DFT results

When HCHO adsorbed at Ru(0001) with 3.1 nm⁻² of pre-adsorbed Me-amd (1.59 nm² cell, Me-amd: N,N'-dimethylacetamidinate) is calculated with optB88-vdW//rev-vdW-DF2 (remark: the same calculation in rev-vdW-DF2 missed its lab check on clean surfaces; the clean surface's cell may differ in width), the ΔΔE_ads vs. clean surface (positive = weaker binding) is 0.25 eV.

When HCOO adsorbed on Mo(110) precovered with 1.1 PhMe per nm² (1.75 nm² cell) is calculated with r2SCAN+rVV10//rev-vdW-DF2 (remark: the same calculation in rev-vdW-DF2 missed its lab check on clean surfaces; the clean surface's cell may differ in width), the ΔΔE_ads vs. clean surface (positive = weaker binding) is -0.06 eV.

When SiH3SiH2 on Si/Rh(211) at an Si precoverage of 3.7 atoms/nm² (in-plane cell area 1.07 nm²) is calculated with rev-vdW-DF2 (remark: this method missed its lab check on clean surfaces; a bond is so stretched that an adsorbate may be little more than its pieces; a pose with a barely broken bond is lower; an adsorbed state may be short-lived; the clean surface was searched harder than the layer), the ΔΔE_ads vs. clean surface (positive = weaker binding) is 0.14 eV.

We ran RPBE//rev-vdW-DF2 on COOH/Ir(211) (methylcyclopentadienyl precoverage 1.6 nm⁻²) (in-plane cell area 1.82 nm²) (remark: the same calculation in rev-vdW-DF2 missed its lab check on clean surfaces; the clean surface's cell may differ in width) and found that its ΔΔE_ads vs. clean surface (positive = weaker binding) is 0.08 eV.